First-principles data

## Cs₂Cu₂HfTe₄ (C222)
HSE06 results
computed E_gap: 1.98 eV

## Pb₄NdTe₅ (R3̄m)
r2SCAN+rVV10 results
E_f: -0.70 eV atom⁻¹

## Fe₂MoO₆ (C2)
r2SCAN+U results
maximum local magnetic moment: 3.62 μ_B
volume magnetization μ0M: 0.00 T
energy gain of the FM state over the most stable alternative spin configuration: -256 meV per magnetic atom

## ThO (Fm3̄m)
r2SCAN results
density ρ: 12.55 g/cc
decomposition energy ΔEd (compound minus competing phases): 336 meV atom⁻¹
cohesive energy: 7.20 eV atom⁻¹
D(EF): 0.39 per eV per atom

## YOsSi (P4/nmm)
PBE results
volume per atom: 19.4 Å³/atom

## Rb₂Mn₃S₄ (Ibam)
PBE results
net magnetization: 1.67 μB per atom

## Li₃MnN₂ (I4̄2d)
r2SCAN results
E_f: -0.57 eV atom⁻¹

## Mg3SbN (Pm-3m)
r2SCAN results
net magnetization: 0.00 μB per atom

## Ce3Ni2Si8 (Cmmm)
PBE results
net magnetization: 0.09 μB per atom

## LiAlPoTe (I212121)
an optimally tuned hybrid (PBE-based) results
tuned short-range Fock exchange fraction α: 41.0 %
spread of the WF selected for tuning: 3.23 Å²

## α-CsReO₄ (I4₁/amd)
r2SCAN results
computed E_gap: 4.80 eV

## ZrSnSe₃ (P3m1)
r2SCAN+rVV10 results
volume per atom: 27.5 Å³/atom

## SrI2 (C2/m)
LDA results
density ρ: 3.65 g/cc
experiment: SrI2 (Pbca): density = 4.55 g/cm³

## La₂Y₃Pt₂In₄ (Pbam)
r2SCAN results
E_f: -0.93 eV atom⁻¹

## TiVBr₆ (P4₂/m)
r2SCAN+U+rVV10 results
maximum local magnetic moment: 2.38 μ_B
volume magnetization μ0M: 0.00 T
energy gain of the FM state over the most stable alternative spin configuration: -12 meV per magnetic atom

## Fe₈Rh₃Al (Imm2)
r2SCAN results
net magnetization: 2.04 μB per atom

## Lu₅IrPb₂ (I4/mcm)
r2SCAN results
volume per atom: 25.8 Å³/atom

## CoCrTe (F-43m)
PBEsol results
volume per atom: 16.0 Å³/atom

## YInSe₂ (R3̄m)
r2SCAN+rVV10 results
volume per atom: 28.0 Å³/atom

## Co₂(PO₄)F (C2/c)
r2SCAN+U+rVV10 results
degree of spin polarisation of a current flowing in the best direction: 0.0 %
largest altermagnetic splitting between spin-up and spin-down bands: 0.00 eV
average AM spin splitting: 0.000 eV
energy of the lowest non-altermagnetic order relative to the lowest altermagnetic order: -1.0 meV per magnetic atom

## NaPdF₄ (P2₁/c)
r2SCAN results
maximum local magnetic moment: 0.54 μ_B
volume magnetization μ0M: 0.00 T

## FeIr (P4/mmm)
PBE results
volume per atom: 13.2 Å³/atom

## A-site-ordered perovskite YMn₃Al₄O₁₂
r2SCAN results
E_f: -2.94 eV atom⁻¹

## CeTh (P4/nmm)
r2SCAN results
maximum local magnetic moment: 0.72 μ_B
volume magnetization μ0M: 0.00 T
magnitude of the spin polarisation P at the Fermi energy: 0.0 %
energy gain of the FM state over the most stable alternative spin configuration: -31 meV per magnetic atom